CuMoO4-III(100) slab (space group #2), 13.9 Å film by r2SCAN meta-GGA (remark: not the ground state) → ionisation energy 5.38 eV
Cs2CaClI3(010) slab (space group #71), 6.0 Å film by vdW-DF-C09 → ionisation energy 5.51 eV